DFT results

crystal; case; method; remark; result
pristine Si(100) in the p(2×2) asymmetric-dimer structure; one impact of a neutral 5 eV F atom, incident along the normal, on a line that passes 1.79 Å from Si at the top and 0.84 Å from Si 1.4 Å below the top, slab at 0 K, at the moment of the greatest force on the projectile; r²SCAN molecular dynamics; one trajectory, not a mean; "force F exerted on the projectile 12.6 eV/Å; projectile–nearest Si distance 1.45 Å; projectile depth d below the host's uppermost atom (d < 0 above it) -0.13 Å"
C(0001) (graphite); one impact of a neutral 14 eV Ar atom, 45° off-normal incidence, aimed along a line 1.90 Å from one top-layer C atom and 0.92 Å from another, substrate temperature 0 K, at the instant of maximum force on the projectile; r²SCAN molecular dynamics; one trajectory, not a mean; "force F exerted on the projectile 11.9 eV/Å; projectile–nearest C distance 2.01 Å; projectile depth d below the host's uppermost atom (d < 0 above it) -1.72 Å; projectile's kinetic energy 7.60 eV"
adsorbate-free W(110); one impact of a neutral 25 eV Ar atom, incident along the normal, on a line that passes 1.57 Å from W at the top and 1.69 Å from W at the top, slab at 0 K, at the moment of the greatest force on the projectile; r²SCAN molecular dynamics; one trajectory, not a mean; "force F exerted on the projectile 25.7 eV/Å; projectile–nearest W distance 1.80 Å; projectile depth d below the host's uppermost atom (d < 0 above it) -0.75 Å; projectile's kinetic energy 8.43 eV"
adsorbate-free Pt(111); one impact of a neutral 6.8 eV Xe atom, 30° off-normal incidence, aimed along a line 0.68 Å from one top-layer Pt atom and 1.95 Å from another, substrate temperature 0 K, at the instant of maximum force on the projectile; r²SCAN molecular dynamics; one trajectory, not a mean; "force F exerted on the projectile 16.6 eV/Å; projectile–nearest Pt distance 2.08 Å; projectile depth d below the host's uppermost atom (d < 0 above it) -1.84 Å; projectile's kinetic energy 1.58 eV"
bare m-HfO2(-111) surface; one impact of a neutral 25 eV Ar atom, incident along the normal, on a line that passes 0.83 Å from O 1.0 Å below the top and 1.46 Å from Hf 1.5 Å below the top, slab at 0 K, at the moment of the greatest force on the projectile; r²SCAN molecular dynamics; one trajectory, not a mean; "force F exerted on the projectile 30.7 eV/Å; projectile–nearest Hf distance 1.80 Å; projectile depth d below the host's uppermost atom (d < 0 above it) 0.37 Å; projectile's kinetic energy 2.44 eV"
amorphous SiO2 with 1.4 free OH per nm²; one impact of a neutral 25 eV Ar atom, incident along the normal, aimed at a point 0.1 Å from the middle of the widest gap between the top atoms, on a line that passes 0.78 Å from O 3.4 Å below the top and 1.48 Å from Si 3.7 Å below the top, slab at 0 K, at the moment of the greatest force on the projectile; r²SCAN molecular dynamics; "one trajectory, not a mean; a learned potential made the glass"; "force F exerted on the projectile 21.0 eV/Å; projectile–nearest O distance 1.76 Å; projectile depth d below the host's uppermost atom (d < 0 above it) 2.13 Å"
adsorbate-free Cu(111); one impact of a neutral 25 eV Ar atom, incident along the normal, on a line that passes 0.71 Å from Cu at the top and 1.90 Å from Cu at the top, slab at 0 K, at the moment of the greatest force on the projectile; r²SCAN molecular dynamics; one trajectory, not a mean; "force F exerted on the projectile 51.7 eV/Å; projectile–nearest Cu distance 1.45 Å; projectile depth d below the host's uppermost atom (d < 0 above it) -1.10 Å; projectile's kinetic energy 7.57 eV"
rearranged a-Si3N4 slab with NH2 and NH species; one impact of a neutral 25 eV Ar atom, incident along the normal, on a line that passes 1.12 Å from N 4.2 Å below the top and 0.41 Å from Si 5.2 Å below the top, slab at 0 K, at the moment of the greatest force on the projectile; r²SCAN molecular dynamics; "one trajectory, not a mean; a learned potential made the glass"; "force F exerted on the projectile 17.1 eV/Å; projectile–nearest N distance 1.86 Å; projectile depth d below the host's uppermost atom (d < 0 above it) 3.20 Å"